First-principles data

According to r2SCAN+rVV10, polar orthorhombic (Pca21) ZrO2 with Mn on 9.38% of the cation sites and compensating vacancies on 4.69% of the O sites (stress-free, one quasi-random Zr29Mn3O61 cell, single domain, axis 1 the long one and 3 along the polarization as counted from fluorite) (remark: not checked against measurements; a more distorted form of the stress-free polar phase is lower) has an elastic constant C11 of 305 GPa, an elastic constant C22 of 361 GPa, an elastic constant C33 of 348 GPa, an elastic constant C23 of 123 GPa, an elastic constant C13 of 96 GPa and an elastic constant C12 of 127 GPa.
According to r2SCAN+rVV10, wurtzite AlN with Ga on 8.33% of the cation sites and La on 8.33% of the cation sites (stress-free, one quasi-random Al40Ga4La4N48 cell, single domain) (remark: not checked against measurements) has an elastic constant C11 of 334 GPa, an elastic constant C12 of 136 GPa, an elastic constant C13 of 108 GPa, an elastic constant C33 of 334 GPa and an elastic constant C44 of 91 GPa.
At the r2SCAN+rVV10 level, N-substituted o-ZrO2 (Pca2₁, polar) with N on 3.12% of anion sites and compensating vacancies on 1.56% of O sites ((001) film, biaxial misfit strain 0%, Zr32O61N2 computational cell, one domain, axis 1 longest, P defined relative to fluorite and pointing along axis 3) (remark: not checked against measurements) shows an elastic constant C11 of 376 GPa, an elastic constant C22 of 386 GPa, an elastic constant C33 of 388 GPa, an elastic constant C23 of 131 GPa, an elastic constant C13 of 115 GPa and an elastic constant C12 of 149 GPa.
At the DFT-LDA level, Zn and Hf co-doped wurtzite AlN (8.33% and 8.33% of cation sites, respectively) ((0001) film, equibiaxial strain -2%, one SQS realization (Al40Zn4Hf4N48), single polarization domain) (remark: not checked against measurements) shows an elastic constant C11 of 383 GPa, an elastic constant C12 of 172 GPa, an elastic constant C13 of 128 GPa, an elastic constant C33 of 366 GPa and an elastic constant C44 of 90 GPa.
At the HSE level, Li and B co-doped wurtzite ZnO (8.33% and 8.33% of cation sites, respectively) (zero stress, single Zn40Li4B4O48 SQS, monodomain state) (remark: not checked against measurements) shows an elastic constant C11 of 165 GPa, an elastic constant C12 of 84 GPa, an elastic constant C13 of 79 GPa, an elastic constant C33 of 188 GPa and an elastic constant C44 of 41 GPa.
According to r2SCAN+rVV10, Mg and Ti co-doped wurtzite AlN (16.7% and 16.7% of cation sites, respectively) ((0001) film, equibiaxial strain -2%, one SQS realization (Al32Mg8Ti8N48), single polarization domain) (remark: not checked against measurements) has an elastic constant C11 of 358 GPa, an elastic constant C12 of 160 GPa, an elastic constant C13 of 124 GPa, an elastic constant C33 of 319 GPa and an elastic constant C44 of 91 GPa.
At the GGA-PBEsol level, ZrO2 in the polar orthorhombic Pca2_1 structure with Al replacing 6.25% and Si replacing 3.12% of the cations, charge-balanced by vacancies on 1.56% of the O sites (stress-free, one Zr29Al2SiO63 SQS, monodomain, 1 = long axis, 3 = polarization direction with fluorite as the nonpolar reference) (remark: not checked against measurements; the polar phase is strongly distorted) shows an elastic constant C11 of 292 GPa, an elastic constant C22 of 371 GPa, an elastic constant C33 of 383 GPa, an elastic constant C23 of 136 GPa, an elastic constant C13 of 100 GPa and an elastic constant C12 of 121 GPa.
According to HSE, wurtzite GaN with Li on 2.08% of the cation sites and Hf on 4.17% of the cation sites (stress-free, one quasi-random Ga45Hf2LiN48 cell, single domain) (remark: not checked against measurements) has an elastic constant C11 of 345 GPa, an elastic constant C12 of 131 GPa, an elastic constant C13 of 101 GPa, an elastic constant C33 of 362 GPa and an elastic constant C44 of 94 GPa.
At the GGA-PBEsol level, polar orthorhombic (Pca21) Hf0.5Zr0.5O2 with Gd on 6.25% of the cation sites and compensating vacancies on 1.56% of the O sites ((001) film at -2% biaxial strain, one quasi-random Hf15Zr15Gd2O63 cell, single domain, axis 1 the long one and 3 along the polarization as counted from fluorite) (remark: not checked against measurements) shows an elastic constant C11 of 415 GPa, an elastic constant C22 of 373 GPa, an elastic constant C33 of 393 GPa, an elastic constant C23 of 141 GPa, an elastic constant C13 of 139 GPa and an elastic constant C12 of 189 GPa.
At the HSE level, Pca2_1 Hf0.5Zr0.5O2:Al with 6.25% Al on the cation sublattice and 1.56% compensating plus 3.12% uncompensated V_O on the O sublattice (stress-free, one Hf15Zr15Al2O61 SQS, monodomain, 1 = long axis, 3 = polarization direction with fluorite as the nonpolar reference) (remark: not checked against measurements) shows an elastic constant C11 of 320 GPa, an elastic constant C22 of 382 GPa, an elastic constant C33 of 373 GPa, an elastic constant C23 of 123 GPa, an elastic constant C13 of 88 GPa and an elastic constant C12 of 121 GPa.
At the r2SCAN+rVV10 level, wurtzite Al0.75Sc0.25N with Be on 8.33% of the cation sites and O on 8.33% of the anion sites (zero stress, single Al32Sc12Be4N44O4 SQS, monodomain state) (remark: not checked against measurements) shows an elastic constant C11 of 298 GPa, an elastic constant C12 of 131 GPa, an elastic constant C13 of 117 GPa, an elastic constant C33 of 232 GPa and an elastic constant C44 of 101 GPa.
At the GGA-PBEsol level, wurtzite ZnO with Be on 25% of the cation sites ((0001) film at -3% biaxial strain, one quasi-random Zn36Be12O48 cell, single domain) (remark: not checked against measurements) shows an elastic constant C11 of 245 GPa, an elastic constant C12 of 139 GPa, an elastic constant C13 of 110 GPa, an elastic constant C33 of 265 GPa and an elastic constant C44 of 42 GPa.
According to r2SCAN+rVV10, Ce-alloyed polar Pca2₁ HfO2 with Ce on 37.5% of cation sites (stress-free, one Hf20Ce12O64 SQS, monodomain, 1 = long axis, 3 = polarization direction with fluorite as the nonpolar reference) (remark: not checked against measurements; the polar phase is strongly distorted) has an elastic constant C11 of 271 GPa, an elastic constant C22 of 372 GPa, an elastic constant C33 of 390 GPa, an elastic constant C23 of 139 GPa, an elastic constant C13 of 102 GPa and an elastic constant C12 of 103 GPa.
At the DFT-LDA level, wurtzite AlN:Ca (18.8% of cation sites) with compensating N vacancies (6.25% of N sites) (zero stress, single Al39Ca9N45 SQS, monodomain state) (remark: not checked against measurements) shows an elastic constant C11 of 270 GPa, an elastic constant C12 of 130 GPa, an elastic constant C13 of 98 GPa, an elastic constant C33 of 200 GPa and an elastic constant C44 of 86 GPa.
At the GGA-PBEsol level, Al0.75Sc0.25N (wurtzite), B content 12.5% of cation sites (zero stress, single Al30Sc12B6N48 SQS, monodomain state) (remark: not checked against measurements) shows an elastic constant C11 of 286 GPa, an elastic constant C12 of 140 GPa, an elastic constant C13 of 124 GPa, an elastic constant C33 of 204 GPa and an elastic constant C44 of 100 GPa.
According to DFT-LDA, wurtzite AlN doped with 25% Y on the cation sites, with the dopants aligned in continuous columns along the c axis (no external stress, supercell composition Al36Y12N48, one polar domain) (remark: not checked against measurements) has an elastic constant C11 of 274 GPa, an elastic constant C12 of 140 GPa, an elastic constant C13 of 111 GPa, an elastic constant C33 of 272 GPa and an elastic constant C44 of 86 GPa.
At the GGA-PBEsol level, HfO2:Dy (Pca2₁, 18.8% cation-site substitution, 4.69% of O sites vacant for charge balance) (stress-free, one Hf26Dy6O61 SQS, monodomain, 1 = long axis, 3 = polarization direction with fluorite as the nonpolar reference) (remark: not checked against measurements; the polar phase is strongly distorted) shows an elastic constant C11 of 334 GPa, an elastic constant C22 of 387 GPa, an elastic constant C33 of 387 GPa, an elastic constant C23 of 133 GPa, an elastic constant C13 of 116 GPa and an elastic constant C12 of 124 GPa.
At the r2SCAN+rVV10 level, polar orthorhombic (Pca21) ZrO2 ((101) film at -2% biaxial strain, single domain, axis 1 the long one and 3 along the polarization as counted from fluorite) (remark: not checked against measurements) shows an elastic constant C11 of 419 GPa, an elastic constant C22 of 374 GPa, an elastic constant C33 of 372 GPa, an elastic constant C23 of 129 GPa, an elastic constant C13 of 127 GPa and an elastic constant C12 of 179 GPa.
At the GGA-PBEsol level, Zn and Hf co-doped wurtzite GaN (16.7% and 16.7% of cation sites, respectively) ((0001) film, equibiaxial strain -2%, one SQS realization (Ga32Zn8Hf8N48), single polarization domain) (remark: not checked against measurements) shows an elastic constant C11 of 302 GPa, an elastic constant C12 of 149 GPa, an elastic constant C13 of 120 GPa, an elastic constant C33 of 309 GPa and an elastic constant C44 of 66 GPa.
According to r²SCAN, Ce-alloyed polar Pca2₁ Hf0.5Zr0.5O2 with Ce on 6.25% of cation sites ((001) film, +3% biaxial strain, Hf15Zr15Ce2O64 SQS cell, single domain, axis 1 = long axis, axis 3 ∥ P (fluorite reference)) (remark: not checked against measurements) has an elastic constant C11 of 29 GPa, an elastic constant C22 of 319 GPa, an elastic constant C33 of 316 GPa, an elastic constant C23 of 85 GPa, an elastic constant C13 of -5 GPa and an elastic constant C12 of -22 GPa.
According to r²SCAN, polar orthorhombic (Pca21) Hf0.5Zr0.5O2 with Y on 6.25% of the cation sites and Ta on 6.25% of the cation sites ((001) film, 0% biaxial strain, Hf14Zr14Y2Ta2O64 SQS cell, single domain, axis 1 = long axis, axis 3 ∥ P (fluorite reference)) (remark: not checked against measurements) has an elastic constant C11 of 354 GPa, an elastic constant C22 of 394 GPa, an elastic constant C33 of 386 GPa, an elastic constant C23 of 128 GPa, an elastic constant C13 of 104 GPa and an elastic constant C12 of 136 GPa.
At the DFT-LDA level, polar orthorhombic (Pca21) Hf0.5Zr0.5O2 with Ge on 6.25% of the cation sites ((111) film at -2% biaxial strain, one quasi-random Hf15Zr15Ge2O64 cell, single domain, axis 1 the long one and 3 along the polarization as counted from fluorite) (remark: not checked against measurements) shows an elastic constant C11 of 397 GPa, an elastic constant C22 of 398 GPa, an elastic constant C33 of 384 GPa, an elastic constant C23 of 138 GPa, an elastic constant C13 of 134 GPa and an elastic constant C12 of 166 GPa.
According to DFT-LDA, Al0.83Sc0.17N (wurtzite), Gd content 2.08% of cation sites (zero stress, single Al39Sc8GdN48 SQS, monodomain state) (remark: not checked against measurements) has an elastic constant C11 of 334 GPa, an elastic constant C12 of 149 GPa, an elastic constant C13 of 132 GPa, an elastic constant C33 of 265 GPa and an elastic constant C44 of 99 GPa.
According to GGA-PBEsol, AlN (wurtzite), Sc content 8.33% of cation sites ((0001) film, equibiaxial strain -3%, one SQS realization (Al44Sc4N48), single polarization domain) (remark: not checked against measurements) has an elastic constant C11 of 396 GPa, an elastic constant C12 of 176 GPa, an elastic constant C13 of 123 GPa, an elastic constant C33 of 389 GPa and an elastic constant C44 of 89 GPa.
At the r²SCAN level, ZrO2:Lu (Pca2₁, 6.25% cation-site substitution, 1.56% of O sites vacant for charge balance) ((111) film, -2% biaxial strain, Zr30Lu2O63 SQS cell, single domain, axis 1 = long axis, axis 3 ∥ P (fluorite reference)) (remark: not checked against measurements) shows an elastic constant C11 of 387 GPa, an elastic constant C22 of 390 GPa, an elastic constant C33 of 387 GPa, an elastic constant C23 of 136 GPa, an elastic constant C13 of 130 GPa and an elastic constant C12 of 166 GPa.
At the r²SCAN level, polar orthorhombic (Pca21) HfO2 with La on 6.25% of the cation sites and compensating vacancies on 1.56% of the O sites (stress-free, one quasi-random Hf30La2O63 cell, single domain, axis 1 the long one and 3 along the polarization as counted from fluorite) (remark: not checked against measurements) shows an elastic constant C11 of 343 GPa, an elastic constant C22 of 374 GPa, an elastic constant C33 of 379 GPa, an elastic constant C23 of 126 GPa, an elastic constant C13 of 104 GPa and an elastic constant C12 of 132 GPa.
At the DFT-LDA level, polar orthorhombic (Pca21) ZrO2 with Sc on 3.12% of the cation sites and F on 1.56% of the anion sites (stress-free, one quasi-random Zr31ScO63F cell, single domain, axis 1 the long one and 3 along the polarization as counted from fluorite) (remark: not checked against measurements) shows an elastic constant C11 of 401 GPa, an elastic constant C22 of 390 GPa, an elastic constant C33 of 373 GPa, an elastic constant C23 of 133 GPa, an elastic constant C13 of 127 GPa and an elastic constant C12 of 165 GPa.
According to DFT-LDA, ZrO2:La (Pca2₁, 6.25% cation-site substitution, 1.56% of O sites vacant for charge balance) (stress-free, one Zr30La2O63 SQS, monodomain, 1 = long axis, 3 = polarization direction with fluorite as the nonpolar reference) (remark: not checked against measurements) has an elastic constant C11 of 366 GPa, an elastic constant C22 of 361 GPa, an elastic constant C33 of 353 GPa, an elastic constant C23 of 128 GPa, an elastic constant C13 of 124 GPa and an elastic constant C12 of 152 GPa.
At the r2SCAN+rVV10 level, Hf0.5Zr0.5O2:Cd (Pca2₁, 6.25% cation-site substitution, 3.12% of O sites vacant for charge balance) (stress-free, one Hf15Zr15Cd2O62 SQS, monodomain, 1 = long axis, 3 = polarization direction with fluorite as the nonpolar reference) (remark: not checked against measurements) shows an elastic constant C11 of 362 GPa, an elastic constant C22 of 365 GPa, an elastic constant C33 of 372 GPa, an elastic constant C23 of 128 GPa, an elastic constant C13 of 120 GPa and an elastic constant C12 of 147 GPa.
At the GGA-PBEsol level, Hf0.5Zr0.5O2:Sc (Pca2₁, 12.5% cation-site substitution, 3.12% of O sites vacant for charge balance) ((111) film, +2% biaxial strain, Hf14Zr14Sc4O62 SQS cell, single domain, axis 1 = long axis, axis 3 ∥ P (fluorite reference)) (remark: not checked against measurements; the polar phase is strongly distorted) shows an elastic constant C11 of 255 GPa, an elastic constant C22 of 355 GPa, an elastic constant C33 of 356 GPa, an elastic constant C23 of 108 GPa, an elastic constant C13 of 65 GPa and an elastic constant C12 of 95 GPa.
According to r²SCAN, Al0.67Sc0.33N (wurtzite), La content 8.33% of cation sites ((0001) film, equibiaxial strain -3%, one SQS realization (Al28Sc16La4N48), single polarization domain) (remark: not checked against measurements) has an elastic constant C11 of 271 GPa, an elastic constant C12 of 151 GPa, an elastic constant C13 of 119 GPa, an elastic constant C33 of 259 GPa and an elastic constant C44 of 62 GPa.
According to r2SCAN+rVV10, wurtzite Al0.75Sc0.25N with Zn on 4.17% of the cation sites and O on 4.17% of the anion sites (zero stress, single Al34Sc12Zn2N46O2 SQS, monodomain state) (remark: not checked against measurements) has an elastic constant C11 of 320 GPa, an elastic constant C12 of 145 GPa, an elastic constant C13 of 128 GPa, an elastic constant C33 of 247 GPa and an elastic constant C44 of 101 GPa.